Calculated properties

## quartz (silica) in P3₂21, lithium-boron pair (Liᵢ–B_{Si}), charge -1, spin 1/2, about C1 symmetry, nucleus: Si with 4 O at 1.60 to 1.63 Å, 3.17 Å from the atom with the most spin
r2SCAN on HSE06 geometries results
remark: this charge is never the stable one; the isotropic part lacks core polarization
²⁹Si isotropic hf coupling (Axx + Ayy + Azz)/3: -35.4 MHz
²⁹Si anisotropic hyperfine parameter b (with A∥ = a + 2b): -2.39 MHz

## 4H-silicon carbide, molybdenum in an interstitial position (Moᵢ), 4H polytype, charge +1, spin 1/2, about C3v symmetry, nucleus: Si with 4 C at 1.78 to 2.06 Å and 1 Mo at 2.19 Å, 2.19 Å from the atom with the most spin, mean of 3 alike
r2SCAN on HSE06 geometries results
remark: the isotropic part lacks core polarization
²⁹Si isotropic hf coupling (Axx + Ayy + Azz)/3: 12.9 MHz
²⁹Si anisotropic hyperfine parameter b (with A∥ = a + 2b): -1.61 MHz

## diamond cubic silicon, vacancy-bismuth pair (VSi–BiSi), charge +1, spin 1, about Cs symmetry, nucleus: Si with 3 Si at 2.34 to 2.36 Å and 1 Bi at 2.74 Å, 4.5 Å from the atom with the most spin, mean of 2 alike
r2SCAN on HSE06 geometries results
remark: the ground state is unsure; the isotropic part lacks core polarization
²⁹Si isotropic hf coupling (Axx + Ayy + Azz)/3: -33.2 MHz
²⁹Si anisotropic hyperfine parameter b (with A∥ = a + 2b): -7.16 MHz

## zinc-blende SiGe, vacancy-tin pair (VSi–SnGe), an ordered alloy, charge 0, spin 1, about C3v symmetry, nucleus: Si with 4 Ge at 2.39 to 2.41 Å, 2.4 Å from the atom with the most spin, mean of 6 alike
DD-PBE0 on HSE06 geometries results
remark: the ground state is unsure; probably depends on the cell's size; the isotropic part lacks core polarization
²⁹Si isotropic hf coupling (Axx + Ayy + Azz)/3: -3.68 MHz
²⁹Si anisotropic hyperfine parameter b (with A∥ = a + 2b): -2.24 MHz

## β-silicon nitride in P6₃/m, silicon-site technetium (TcSi), charge 0, spin 1/2, about Cs symmetry, nucleus: Si with 4 N at 1.72 to 1.73 Å, 5.32 Å from the atom with the most spin, mean of 2 alike
PBEsol on HSE06 geometries results
remark: the isotropic part lacks core polarization
²⁹Si isotropic hf coupling (Axx + Ayy + Azz)/3: -3.50 MHz
²⁹Si anisotropic hyperfine parameter b (with A∥ = a + 2b): -0.36 MHz